Computed values

* gaseous SeH(NEtMe), name: (ethylmethylamido)hydridoselenium: ωB97X-D3(BJ) centre-to-ligand Se–H distance 1.485 Å, Se–N interatomic distance 1.836 Å, H–Se–N angle 98 degrees
* gaseous SeH(OtBu), name: (tert-butoxo)hydridoselenium: ωB97X-D3(BJ) centre-to-ligand Se–H distance 1.475 Å, Se–O interatomic distance 1.788 Å, H–Se–O angle 97 degrees
* gaseous SeHMe, name: hydrido(methyl)selenium: ωB97X-D3(BJ) centre-to-ligand Se–H distance 1.464 Å, Se–C interatomic distance 1.946 Å, C–Se–H angle 96 degrees
* gaseous SeH(OSiMe3): PBE0-D3(BJ) central-atom-to-ligand Se-H distance 1.475 Å, central-atom-to-ligand Se-O distance 1.792 Å, q_IAO of the central Se 0.28 e, QTAIM charge on the central Se 0.59 e
* gaseous SeH(CF3), name: hydrido(trifluoromethyl)selenium: ωB97X-D3(BJ) Se–H interatomic distance 1.463 Å, Se–C interatomic distance 1.951 Å, C–Se–H angle 92 degrees
* gaseous SeHPh, name: hydrido(phenyl)selenium: ωB97X-D3(BJ) centre-to-ligand Se–H distance 1.464 Å, centre-to-ligand Se–C distance 1.905 Å, C–Se–H angle 95 degrees
* gaseous SeHF, name: fluorohydridoselenium: ωB97X-D3(BJ) Se–H interatomic distance 1.469 Å, Se–F interatomic distance 1.756 Å, F–Se–H angle 94 degrees